Calculated properties

Compound; Symmetry; Case; Functional; Remark; Result
amorphous oxide of Ga and Zn in the atomic ratio 5:1; -; "Ga atom (bonded to 4 O; 2.43 Å from the defect) at interstitial H (charge +1; as a hydroxyl; nearest metals Ga at 2.4 Å, Ga at 2.4 Å, Ga at 2.4 Å, Ga at 2.5 Å and Ga at 2.9 Å)"; DFT-r2SCAN; "such values missed their lab check; a learned potential made the glass"; "⁷¹Ga quadrupole coupling constant (C_Q) -23.2 MHz; electric field gradient asymmetry parameter 0.34"
orthorhombic titanium monosilicide; #62; freestanding NW (wire axis ∥ [010], D = 1.36 nm), longitudinal transport at 300 K, one 36-atom Ti18Si18 unit per period; RPBE on rescaled r²SCAN geometries; "not checked against measurements; functionals differ widely on its moments"; "ballistic conductance at E − EF = -0.2 eV 6.02 G₀; ballistic conductance at E − EF = -0.1 eV 5.06 G₀; ballistic conductance at E − EF = +0.1 eV 3.12 G₀; ballistic conductance at E − EF = +0.2 eV 3.71 G₀"
SiH4 adsorbed on Si-terminated NbSi2(10-12) precovered with 3.9 N(CH3)2 per nm²; -; 1.53 nm² cell; r²SCAN+rVV10//rev-vdW-DF2; "the same calculation in rev-vdW-DF2 missed its lab check on clean surfaces; the layer rearranges into a higher form than its reference, and a lower one may exist; it may split as it lands"; binding energy to the surface (negative if bound) -0.35 eV
free-standing Hf0.5Zr0.5O2 slab (parent phase: polar orthorhombic Pca21, orientation: (100), cation layers: 6); -; polar axis c, Hf and Zr in alternate planes, 1×2 cell, bare, doped with 1 N for O and 1 F for O per 51 Å² cell, dopants in the second cation layer at the face with the lower vacuum level before doping; LDA on r²SCAN+rVV10 geometries; "the same calculation in r2SCAN+rVV10 missed its lab check; the doped film is only metastable; the doped film is only metastable with the dopants in the middle"; E_seg relative to the film center (negative favors segregation) -0.107 eV per N
monolayer of WSe2; -; one impact of a neutral 25 eV Ar atom, incident along the normal, aimed at a point 0.1 Å from the highest W atom, on a line that passes 1.84 Å from Se at the top and 1.87 Å from Se at the top, slab at 0 K, depths below the host's highest atom, negative above it; r²SCAN molecular dynamics; one trajectory, not a mean; "potential energy gained by the system at time 154.6 fs 8.58 eV; potential energy gained by the system at time 283.2 fs 14.56 eV"
reaction HI* → H* + I* on Si-terminated MnP-type RhSi(011) (axes b < a < c) precovered with 8.8 I per nm²; -; in-plane cell area 1.58 nm²; RPBE//rev-vdW-DF2; "the barrier may be too high, as the path starts above the reactants' lowest state; the barrier may be too low, as DFT didn't follow the whole path; the reactant is unbound in this method, so this means little"; ETS − EIS, with the adsorbed reactant as initial state 1.46 eV
CF4/β-Si3N4(0001) (clean surface); -; non-dissociative adsorption, θ = 0.67 nm⁻²; ωB97M-V//r²SCAN+rVV10; "not checked against measurements; the surface is metastable, as it has a lower form; at best metastable, as a reacted form is lower in r2SCAN+rVV10"; ΔE_ads (negative means binding) -0.42 eV
β-gallium oxide; #12; complex of a beryllium dopant on a gallium site and an aluminum dopant on a gallium site, charge 0, spin 1/2, on the Ga site with 4 O at a mean 1.84 Å and the Ga site with 6 O at a mean 2.00 Å, about C1 symmetry, nucleus: O with 1 Be at 1.60 Å and 2 Ga at 1.83 to 1.94 Å, 2.7 Å from the atom with the most spin, the higher in isotropic coupling's size of 2 such; r²SCAN on HSE06 geometries; -; "¹⁷O quadrupolar coupling constant CQ 5.10 MHz; net spin within the atom's Voronoi cell 0.040 electrons"
wurtzite gallium nitride; #186; complex of an iron dopant on a gallium site and a boron dopant on a gallium site, charge 0, spin 5/2, about C1 symmetry, nucleus: N with 3 Ga at 1.95 Å and 1 Fe at 1.96 Å, 1.96 Å from the atom with the most spin; PBEsol on HSE06 geometries; -; "a_iso(¹⁴N) 4.72 MHz; nitrogen-14 anisotropic hyperfine parameter (A∥ − a)/2 0.97 MHz; ¹⁴N nuclear quadrupole coupling constant -0.78 MHz; net spin within the atom's Voronoi cell 0.210 electrons"
Rh(CH2CHCH2)3* → Rh(CH2CHCH2)2(CH2CHCH)* + H* on Rh(111) precovered with 7.6 CO/nm²; -; in-plane cell area 1.57 nm²; harmonic transition-state theory on r²SCAN+rVV10//rev-vdW-DF2; "the same calculation in rev-vdW-DF2 missed its lab check on clean surfaces' barriers; an adsorbed state may be short-lived; the slab's lower magnetic state isn't used; may be too fast, as any rise to the separated fragments isn't counted"; "log10 of the forward rate constant in s⁻¹ at 200 °C 9.6; log10 of the forward rate constant in s⁻¹ at 300 °C 10.2; log10 of the forward rate constant in s⁻¹ at 400 °C 10.7"
pristine AlN(10-10); -; F atom (bonded to 2 Al of the surface) of reacted F2 (split into 2 × F (on Al)), surface concentration Γ = 1.08 nm⁻²; PBEsol ΔSCF on r²SCAN+rVV10 geometries; "its lab check passed, but had no case like this; other products may be lower"; F 1s BE (vs. E_vac of the adsorbate-free surface, one-point calibration to experiment) 691.62 eV
reactant complex of the gas-phase ligand exchange Ti(CH3)CpCl2 + Al(CH3)3 → Ti(CH3)2CpCl + Al(CH3)2Cl; -; calculated as a singlet; ωB97X-D3(BJ); -; "distance between the Al and Cl atoms that become bonded in the reaction 2.53 Å; Al-Cl Mayer bond order (bond formed by the reaction) 0.32"
splitting of SiH3SiH* into SiH3* and SiH* on the scandium/silicon-terminated (010) face of ScSi (c the shortest axis, b the longest); -; -; rev-vdW-DF2; "this method missed its lab check; the saddle has no imaginary mode on a rigid slab"; ETS − EIS, with the adsorbed reactant as initial state 0.31 eV
θ-TaN(0001), with a full layer of NH in the places of the next N; -; "Si atom (in C3H9Si; bonded to 3 C, and to N of the surface) of the adsorbed product of the step N-H* + SiMe3(NMe2) → N-SiMe3* + HNMe2, coverage 1.12 per nm²"; RPBE ΔSCF on r²SCAN+rVV10 geometries; "its lab check passed, but had no case like this; an idealized termination; the program warned about the relaxation's electronic state; the slab is probably too thin, so it may be 0.4 eV off; the product may have lower forms; the hole is probably overscreened in this small cell"; Si 2p3/2 core-level binding energy (CLBE, Fermi-level reference, aligned to one measured peak) 100.48 eV
hexagonal lanthanum oxide; -; bismuth dopant on a lanthanum site, spin-polarized, total moment 1 μB at charge state +1 and 0 μB at charge state 0; DD-r²SCAN; "one charge is never the lowest (negative U); such values missed their lab check"; "vertical emission energy for recombination of a conduction band electron with the defect in charge state +1 3.74 eV; vertical defect-to-conduction-band transition energy, initial charge 0 5.58 eV"
amorphous 2:1:2 indium-gallium-zinc oxide; -; "O atom (bonded to 1 In and 3 Zn; 3.35 Å from the defect) at interstitial H (charge -1; as H on metal; nearest metals Zn at 1.6 Å, In at 1.9 Å, Ga at 3.4 Å, Zn at 3.5 Å and Zn at 3.5 Å)"; HSE06 on r²SCAN geometries; "such values missed their lab check; a learned potential made the glass; usually not the lowest form at this charge; the sign means little, as η is near 1"; ¹⁷O C_Q -3.40 MHz
monoclinic HfO2; P21/c; Ba on Hf's site next to Nb on Hf's site, charge -2, spin 1/2, about C1 symmetry, nucleus: O with 1 Nb at 2.06 Å and 2 Hf at 2.07 to 2.13 Å, 2.06 Å from the atom with the most spin; DFT-HSE06; -; "isotropic ¹⁷O hyperfine constant A_iso 3.17 MHz; ¹⁷O anisotropic HFCC A_aniso (A∥ = A_iso + 2A_aniso) -3.82 MHz; ¹⁷O quadrupolar coupling constant CQ 2.02 MHz; asymmetry parameter η 0.77; net spin within the atom's Voronoi cell 0.034 electrons; net p-electron spin within the atom's projector augmented-wave sphere 0.006 electrons"
zinc-blende gallium arsenide; -; complex of a hydrogen interstitial defect and a boron dopant on a gallium site, charge +1, Cs symmetry, local vibrational mode: the highest of 6, mainly a stretch of As-H; DFT-r2SCAN; "the structure may be metastable in r2SCAN; rough, as the stretch pulls hard on its neighbours"; "ν_harm 2014 1/cm; harmonic wavenumber for a supercell of 64 lattice sites with single-k-point sampling 2044 1/cm; harmonic frequency with the defect's H replaced by D 1432 1/cm"
reaction AlCpI2* → AlCpI* + I* on Al/Cu-terminated η2-CuAl(001) (axes b < c < a); -; -; rev-vdW-DF2; "this method missed its lab check; the barrier may be too low, as DFT didn't follow the whole path"; apparent activation energy relative to the gas-phase reactant -2.29 eV
α-alumina; -; complex of a hafnium dopant on an aluminum site and a germanium dopant on an aluminum site, charge +1, spin 1/2, about C3 symmetry, nucleus: O with 1 Ge at 1.83 Å and 3 Al at 1.88 to 2.05 Å, 1.83 Å from the atom with the most spin, mean of 3 alike; DD-PBE0 on HSE06 geometries; this charge is never the stable one; "isotropic ¹⁷O hyperfine constant A_iso -65.7 MHz; ¹⁷O anisotropic HFCC A_aniso (A∥ = A_iso + 2A_aniso) -11.0 MHz; ¹⁷O quadrupolar coupling constant CQ -3.87 MHz; net spin within the atom's Voronoi cell 0.062 electrons"
an O vacancy near the interface of amorphous La2O3 on amorphous HfO2; -; 0.5 Å into the amorphous La2O3 from interface 1, total charge 0, reaction: the O vacancy + H2 → 2 H on its cations; r²SCAN+rVV10; "one path at one site in one model; the H2 is bound to the site; a doubtful saddle; no saddle lies above both ends; not checked against measurements"; reverse barrier 2.37 eV
am-In2O3; -; "O atom (bonded to 4 In; 2.71 Å from the defect) at an O vacancy (charge +2; the missing O was bonded to 4 In; nearest metals In at 2.2 Å, In at 2.6 Å, In at 2.7 Å, In at 2.8 Å and In at 3.6 Å)"; LAK on r²SCAN geometries; "such values missed their lab check; a learned potential made the glass; includes a lasting rearrangement of the glass"; ¹⁷O C_Q 2.66 MHz
praseodymium-doped Hf0.5Zr0.5O2, monoclinic P21/c polymorph, 18.8% cation-site substitution, 4.69% of O sites vacant as compensation; -; σ = 0, single SQS configuration, Hf13Zr13Pr6O61; r²SCAN+rVV10; "not checked against measurements; the monoclinic phase is strongly distorted"; "pseudocubic lattice parameter, shortest axis 5.222 Å; intermediate-length cell edge in the pseudocubic setting 5.256 Å; max(apc, bpc, cpc) 5.368 Å"
single arsenic vacancy near the interface of fully strained In0.5Al0.5As on (001)-oriented In0.5Ga0.5As; -; in the In0.5Al0.5As, 2.2 Å away from interface 1, site bonded to 2 aluminum and 2 indium atoms; DFT-HSE06; one site in one model; "total spin magnetization in charge state -2 1 Bohr magnetons; closest Al···In approach across the vacancy at charge state -2 2.74 Å; maximum Hirshfeld spin moment on a single atom (Al), charge state -2 0.20 Bohr magnetons"
SrHfO3 (perovskite, 8 f.u.) with Er-for-Hf substitution (×2) and O vacancy (×1); -; cell relaxed to zero stress, most favorable configuration found, in space group Pm; r²SCAN+rVV10; "not checked against measurements; 4f levels left out"; "O weight at the valence band maximum (VBM) 0.86; Er weight at the valence band maximum (VBM) 0.09; normalised weight w_Er at the conduction band edge 0.52; normalised weight w_Sr at the conduction band edge 0.23; normalised weight w_O at the conduction band edge 0.21"
rhombohedral lanthanum aluminate; -; complex of a hydrogen interstitial defect and a calcium dopant on a lanthanum site, lowest-energy configuration for each charge state; DFT-HSE06; "rough, as the host's stress is far from linear; the supercell may bias an open shell's anisotropy; not checked against measurements"; "lowest principal value of the elastic dipole tensor for q = +1, EF = E_VBM (positive = expansive) -1.6 eV; second-largest principal value of the elastic dipole tensor Pij at q = +1 with the Fermi level at the valence band edge (positive sign for expansion) 1.6 eV; largest principal elastic dipole component, q = +1, Fermi level referenced to and set at the VBM (positive sign for lattice dilation) 7.5 eV"
BaF2; Fm-3m; fluorite-type structure, in shear on (111) along [11-2], other stresses relaxed; DFT-PBEsol; past the first instability in r2SCAN; "true stress in shear at 28% strain 7.19 GPa; true stress in shear at 31.5% strain 8.01 GPa; true stress in shear at 35% strain 8.42 GPa"
lanthanum and vanadium co-doped HfO2, antipolar orthorhombic phase (Pbca), at 9.38% and 9.38% of cation sites, respectively; -; σ = 0, single SQS configuration, Hf26La3V3O64; r²SCAN+rVV10; not checked against measurements; "pseudocubic lattice parameter, shortest axis 5.027 Å; intermediate-length cell edge in the pseudocubic setting 5.086 Å; max(apc, bpc, cpc) 5.243 Å"
arsenic on the gallium site near the interface of Al2O3 on cation-terminated In0.5Ga0.5As(001); -; depth 0.6 Å into In0.5Ga0.5As from interface 1 (top cation-terminated In0.5Ga0.5As(001)/Al2O3 interface), bonded to 2 As and 2 O; DFT-HSE06; "one site in one model; one charge is only metastable; not converged with the cell's size; this method missed its lab check; includes rebonding"; "ET,vert(-1→0) − EV(In0.5Ga0.5As) 0.63 eV; ionic relaxation energy in charge state 0 after a vertical transition from charge state -1 1.01 eV; configuration-coordinate difference ΔQ between the 0 and -1 charge states 15.9 amu^½ Å"
(001)-oriented ferroelectric PbZr0.5Ti0.5O3 film (P4mm) sandwiched between short-circuited iridium-terminated IrAl(001) electrodes; -; 16 cation planes thick, ending in (Zr,Ti)O2 below and PbO above, ordered alloy, CsCl-type IrAl strained to fit the film, abrupt single-domain model, polarized toward the top interface; HSE06 band edges on the r²SCAN+rVV10 line-up; "this method missed its lab check; the electrode is strained by up to 5.7%; sensitive to the k-mesh"; "electron barrier Φe at the interface with negative bound polarization charge 1.57 eV; n-type SBH (polarization into the interface) 1.49 eV; p-type Schottky barrier with polarisation pointing away from the interface 1.96 eV; hole Schottky barrier height with polarization pointing toward the interface 2.04 eV"
HfSiO4; I41/amd; Ru on Si's site; DD-RSH-CAM; less sure for a partly filled d or f shell; "(3-/4-) thermodynamic transition level above the valence band edge 7.53 eV; (3-/4-) thermodynamic transition level below the conduction band edge 1.36 eV"
zincite (zinc oxide); -; complex of a hydrogen interstitial defect and a silver dopant on a zinc site, lowest-energy configuration for each charge state; DFT-HSE06; not checked against measurements; "minimum principal component of the elastic dipole tensor for q = 0 (positive = expansive) 11.5 eV; intermediate eigenvalue of the elastic dipole tensor in charge state 0 (positive for lattice expansion) 11.5 eV; largest principal value of the elastic dipole tensor in charge state 0 (positive for lattice expansion) 11.9 eV"